Q: What does G0W0 from r²SCAN give for RbK2NaMg6Sn2O12 (C2/m)?
A: The quasi-particle gap from single-shot GW is 5.92 eV.

Task: estimate the G0W0 from r²SCAN result for Tl2GaCl9 (C2221).
Answer: quasi-particle gap from single-shot GW 3.77 eV

Task: estimate the G0W0 from r²SCAN result for Cs2BaO2 (R-3m).
Answer: quasi-particle gap from single-shot GW 2.63 eV

Q: What does G0W0 from r²SCAN give for Ba2PtSi2O7 (P-42_1m)?
A: The quasi-particle gap from single-shot GW is 4.36 eV.

Q: What does G0W0 from r²SCAN give for CaHg3Cd3O6(OH)Cl (C2/m)?
A: The quasi-particle gap from single-shot GW is 2.60 eV.

Task: estimate the G0W0 from r²SCAN result for CsK3Ba8O10 (P-3m1).
Answer: quasi-particle gap from single-shot GW 2.53 eV

Task: estimate the G0W0 from r²SCAN result for HfTiMoO7 (P2_1/m).
Answer: quasi-particle gap from single-shot GW 3.91 eV

Task: estimate the G0W0 from r²SCAN result for BiInHf2Ti4O16 (P2/c).
Answer: quasi-particle gap from single-shot GW 3.15 eV